Crystal; Symmetry; System; Theory; Remark; Theoretical band gap E_g [eV]; experimental value
strontium aluminum gallium sulfide (Sr2Al7GaS14); P1, #1; -; optPBE-vdW; -; 2.5; -
Sc4PAs3; Cmmm; +1.5% uniaxial strain along [010]; optB88-vdW; -; 0.0; -
PtLiZn intermetallic; I4mm, #107; -; DFT-HSE06; -; 0.0; -
Zr2AgIn intermetallic; Cmmm, #65; fixed Zr2ZnIn cell; DFT-PBEsol; -; 0.0; -
yttrium silver silicide (YAgSi); P6_3mc, #186; fixed YAgGe cell; DFT (LDA); -; 0.0; -
Ti2SiGeTe2; P-4m2, #115; -; DFT (LDA); -; 0.0; -
Sc3WRu4 intermetallic; P4/mmm, #123; -; DFT-HSE06; -; 0.0; -
sodium barium aluminum hydride (NaBaAlH6); F-43m, #216; -; DFT-PBEsol; -; 2.5; -
MgSc2Ir intermetallic; P4/mmm, #123; fixed MgSc2Ni cell; DFT-HSE06; -; 0.0; -
Zn3Sc2Os intermetallic; P4/mmm, #123; -; DFT-HSE06; -; 0.0; -
niobium vanadium nitride (NbVN2); Imm2, #44; -; vdW-DF-cx; -; 0.0; -
TeS2; C2, #5; -; M05-2X; -; 4.3; -
calcium tin oxide (Ca2SnO4); I4/mmm, #139; -; optPBE-vdW; -; 2.7; Ca2SnO4 (Pbam): band gap 5.05 eV
tantalum titanium carbide (Ta2TiC3); Immm, #71; -; rSCAN; -; 0.0; -
Cs2MoO2S2; C2/c, #15; -; DFT (LDA); -; 2.4; -
Y2C3N6; C2/m, #12; -; DFT-HSE06; -; 3.6; -
indium gallium antimonide (In2GaSb3); Cmc2_1, #36; -; DFT-PBEsol; -; 0.0; -
NbTiZnIn; P4mm; -; TPSS; -; 0.0; -
LaSeCl; Pnma, #62; -; evGW0@PBEsol; -; 2.8; -
Zr4TiZn intermetallic; P4/mmm, #123; -; DFT-PBEsol; -; 0.0; -
gold aluminum sulfide (AuAlS2); P2/c, #13; -; rev-vdW-DF2; -; 0.6; -
Hf2Zr2S3Se5; P3m1; -; HISS; -; 1.3; -
tin silicide (SnSi2); C2/m, #12; -; TPSSh; -; 0.8; -
AlBN2; R3m, #160; uniaxial strain ε = +1.6% along [0001]; M11; -; 9.6; -
LiNbOsSn intermetallic; F-43m, #216; -; M11; -; 5.3; -
Ga2Al2P3Sb; R3m, #160; shear strain of +4.5% between the [0001] and [1-100] directions; DFT (LDA); doubtful: the gap is so narrow that the bands may be crossed or inverted; 0.1; -
Hg4Se3Te; Cm, #8; fixed Cd4Se3Te cell; DFT (LDA); -; 0.0; -
sodium iron sulfide (NaFeS3); R-3, #148; +2% biaxial (0001) strain at constant perpendicular cell length; N12-SX; -; 0.0; -
cadmium mercury selenide (Cd2HgSe3); Cm, #8; -; DFT-HSE06; -; 0.7; -
K3GeSe3; C2/m, #12; (010) plane strained biaxially by -3.6%; DFT-r2SCAN; -; 2.4; -
calcium gallium nitride (CaGaN); P4/nmm, #129; -; DFT-HSE06; -; 0.0; -
rhombohedral Al4C3; R-3m, #166; -; DFT-r2SCAN; -; 1.7; band gap 3.0 eV (approximate value)